Task: estimate the DFT (r2SCAN) result for AgSnGaF$_{6}$ (space group P312) (-2% (11$\bar{2}$0) biaxial strain).
Answer: strain energy per atom -0.886 meV per atom and avg. in-plane stress (+ = tension) 0.306 GPa

Task: estimate the optB88-vdW result for TaAu (space group P4/nmm).
Answer: mean magnitude of the group velocity on the Fermi surface 4.979 10⁵ m/s

Q: What does HSEsol give for NiPtSb$_{2}$ (space group P$\bar{3}$m1) (remark: without LO-TO splitting)?
A: The top zone-centre optical mode is 242 cm^-1.

Task: estimate the DFT (r2SCAN) result for Ni$_{2}$AuSn$_{2}$ (space group P3m1) (P = 9 GPa).
Answer: atomic volume 16 Å^3/atom

Q: What does DFT-LDA give for Ca$_{2}$HgZnTe$_{4}$ (space group R3m)?
A: The calculated band gap is 0.6 eV.

Task: estimate the DFT (r2SCAN) result for Ca$_{2}$Sc$_{2}$O$_{5}$ (space group C2/m).
Answer: crystal density 3.582 g cm⁻³, ⟨d$_{NN}$⟩ 2.125 Å, cell length a 11.18 Å, cell parameter along the b axis 3.927 Å, c 6.481 Å and cell angle beta (conventional cell) 125.4 degrees

Q: What does DFT-LDA give for Zr$_{2}$Sn$_{3}$S$_{10}$ (space group P$\bar{3}$m1)?
A: The formation enthalpy is -1.1 eV per atom.

Task: estimate the GAM result for Cs4K2Rb2Se3S (space group Fmm2).
Answer: electron band mass 0.32 m₀